Simulation summary

[one-shot HSE06 on r²SCAN+rVV10 orbitals and geometries] a free-standing (001) film of 6 cation layers cut from polar orthorhombic (Pca21) Hf0.5Zr0.5O2, polar axis c, Hf and Zr in alternate planes, 1×2 cell, with 2 × (OH⁻ added on the positive face and H⁺ added on the negative face), doped with 1 Ce for Hf per 53 Å² cell, dopants in the outermost cation layer at the polarization's negative face (remark: not checked against measurements): solution energy (taking up fluorite CeO2 and giving off monoclinic HfO2) = -0.459 eV per Ce